Simulation summary

At the HSE06 level, AgAlTe2 (space group I-42d) shows a bulk modulus B of 45 GPa.
According to r²SCAN+D3(BJ), SrCaSCl2 (space group P2/m) has a bulk modulus B of 23 GPa.
At the PET-MAD-S 1.6 (machine-learned potential) level, HgGa2Se2 (space group C2/m) shows a bulk modulus B of 21 GPa.
According to MACE-MPA-0 (machine-learned potential), ordered USi0.5Ge0.5O4 (space group I-4, tetragonal) has a bulk modulus B of 187 GPa.
At the PBEsol level, Rb2LiTiCl6 (space group P-3m1) shows a bulk modulus B of 15 GPa.
According to PET-OMat-S (machine-learned potential), MgLaNi2P2 (space group P-3m1, trigonal) has a bulk modulus B of 109 GPa.
At the PET-OMat-S (machine-learned potential) level, ordered Hf0.5Zr0.5Pt (space group P4mm, tetragonal) shows a bulk modulus B of 138 GPa.
At the PET-OMat-S (machine-learned potential) level, TiRhCoZn (space group F-43m, cubic) shows a bulk modulus B of 182 GPa.
At the PET-OMat-S (machine-learned potential) level, Zr2WCr2Mo (space group C2/m) shows a bulk modulus B of 177 GPa.
At the PET-OMat-S (machine-learned potential) level, Sc3RuRh2Ga3 (space group P-62m) shows a bulk modulus B of 117 GPa.
At the HSE06 level, GaAl2PSb2 (space group Imm2, orthorhombic) shows a bulk modulus B of 64 GPa.
At the PBEsol level, Ca6Sn2O (space group Fm-3m, cubic) shows a bulk modulus B of 43 GPa.
At the PBEsol level, Sr2MgIr4Sn3 (space group P-4m2, tetragonal) shows a bulk modulus B of 111 GPa.
At the PET-OMat-S (machine-learned potential) level, BaSrCdAs2 (space group Cmc2_1, orthorhombic) shows a bulk modulus B of 36 GPa.
At the PBEsol level, HfZrNb2N4 (space group P3m1) shows a bulk modulus B of 302 GPa.
According to PET-OMat-S (machine-learned potential), Hf2ZrNi (space group P4/mmm, tetragonal) has a bulk modulus B of 115 GPa.